a Pm-3m ScAl3(100)/Fm-3m Co2FeAl(100) junction, fit 2 was studied in r2SCAN+rVV10, where its W_sep equals 5.67 J/m^2, its shortest distance across the interface equals 2.41 Å and its work function difference (ScAl3 minus Co2FeAl) equals 0.113 eV. P63mc BeO(0001)A on P42/mnm MgF2(101), fit 4 was studied in r2SCAN+rVV10, where its W_sep equals 1.77 J/m^2, its shortest distance across the interface equals 1.53 Å and its interface dipole equals 0.959 eV. Within r2SCAN+rVV10, a Pm-3m ScRh3(100)/F-43m ZnS(100) junction, fit 2 (remark: this method failed a lab check: work of separation) is found to have a W_sep of 2.85 J/m^2. Within r2SCAN+rVV10, a Fm-3m Ag(110)/Pm-3m FeNi3(110) junction, fit 2 is found to have a W_sep of 2.54 J/m^2, a shortest distance across the interface of 2.51 Å and a work function difference (Ag minus FeNi3) of -0.177 eV.